r²SCAN+rVV10 predicts that 4.4 HF/nm² adsorbed on fluorinated α-Al2O3(0001) with an initial bridging-F coverage of 15.3 nm⁻² (A = 1.37 nm² per surface cell) (remark: a rebuilt layer, which a real surface needn't reach; from a provisional projection) has a mean ICOHP for H-O pairs where the added H binds to 1 O of -9.16 eV and a mean H-O bond order (ICOBI) for added H bonded to 1 O of 0.74.

r²SCAN+rVV10 gives the surface obtained by adsorbing 12.0 HBr per nm² on bare a-InGaZnO4 (A = 1.16 nm² per surface cell) (remark: a rebuilt layer, which a real surface needn't reach; from a provisional projection; one patch of a glass that a learned potential made) a mean ICOHP for H-O pairs where the added H binds to 1 O of -8.89 eV and a mean H-O bond order (ICOBI) for added H bonded to 1 O of 0.72.